r²SCAN gives interstitial N2 in low-density a-InGaZnO4 (5.24 g/cm³) (located by a void, where at net charge 0 it sits as N2 in molecular form, one N free of metal bonds and the other forming a 2.41 Å Zn–N bond, electron chemical potential at the CBM, referred to gaseous N2) (remark: a learned potential made the glass; not checked against measurements; without dispersion; one site in one model) a formation energy (charge 0) of -0.19 eV.
r²SCAN+rVV10 predicts that the etch step (*O)3Si(CF3) + H2O(g) → (*O)2Si(CF3)(OH) + *OH (H2O breaking the Si-O back bond) on low-cristobalite SiO2(101) carrying 4.9 single silanol (≡Si–OH) sites per nm² (computational cell spanning 1.63 nm² in the surface plane) has a Si-O distance at the transition state (a bond that the reaction forms) of 1.76 Å, a O-H distance at the transition state (a bond that the reaction forms) of 1.25 Å, a O-H distance at the transition state (a bond that the reaction breaks) of 1.19 Å, a Si-O distance at the transition state (a bond that the reaction breaks) of 1.98 Å and a lower bound on the transition state's imaginary frequency of 926 cm-1.
transition-state theory on ωB97M(2)//PBE0-D3(BJ) predicts that the gas-phase reaction Zn(NEtMe)2 → ZnH(NEtMe) + MeN=CHMe (remark: not checked against measurements) has a log10 of the high-pressure rate constant in s⁻¹ (200 °C) of -6.2, a log10 of the high-pressure rate constant in s⁻¹ (300 °C) of -2.7 and a log10 of the high-pressure rate constant in s⁻¹ (400 °C) of -0.3.
r²SCAN+rVV10 predicts that MeSH adsorbed on bare RuO2(110) (coverage 0.85 × 10¹⁴ cm⁻², molecular state) (remark: the slab's magnetism is unchecked; the slab's magnetism is probably much exaggerated; at best metastable, as a reacted form is lower in r2SCAN+rVV10) has a deformation energy of the surface of 0.12 eV, a deformation energy of the adsorbate of 0.03 eV, an interaction energy of the deformed adsorbate and surface of -1.95 eV, a nonlocal dispersion term of the adsorption energy of -0.33 eV, a zero-point energy change on adsorption of 0.06 eV and a highest harmonic wavenumber of the adsorbate of 3142 cm-1.
ωB97M-V/SMD//B3LYP-D4 with no outer waters gives the [Fe(C2H4NO2)(OH)(H2O)3]⁺ cation in water (octahedral, sextet, ligand bound by 1 amine N and 1 carboxyl O; ligand, in any protonation state: glycinate) a Wiberg bond order from Fe to the ligand's carboxyl O of 0.27, a Wiberg bond order from Fe to the ligand's amine N of 0.28, a Wiberg bond order from Fe to hydroxide of 0.63, a lowest Wiberg bond order from Fe to water of 0.19 and a highest Wiberg bond order from Fe to water of 0.20.
r²SCAN + SOC predicts that CaCu2Sn2 intermetallic (C2/m) (crystal structure from r²SCAN, cell edges b, c, a in order of increasing length) has a product ρλ of resistivity and mean free path (constant mean free path, from the conductivity's mean over directions) of 15.2 ×10⁻¹⁶ Ω m².
r²SCAN+rVV10 gives wurtzite GaN doped with 16.7% Sc on the cation sites (ε = 0% (biaxial), (0001) film, Ga40Sc8N48 SQS supercell, collective wurtzite-to-wurtzite inversion via the layered-hexagonal geometry) a volume per cation site (at the transition state) of 22.43 Å³, a c/a ratio (at the transition state) of 1.530 and a computed band gap (at the transition state) of 2.43 eV.
r²SCAN predicts that zinc-blende SiC (3C, F-43m) with 3.12% Bi substitution on the C sublattice (1.5×10²¹ dopants/cm³) (regularly spaced neutral dopants, constrained to the pristine r2SCAN cell, no SO coupling) (remark: not checked against measurements; the valence band edge is ill-defined) has a computed mean energy of the impurity band in the gap (above the valence band edge) of 0.40 eV, a computed bottom of the impurity band in the gap (above the valence band edge) of 0.23 eV, a computed top of the impurity band in the gap (above the valence band edge) of 0.61 eV, a filling of the impurity band in the gap of 100 %, a share on Bi of the impurity band in the gap of 27 % and a share on Bi's neighbors of the impurity band in the gap of 14 %.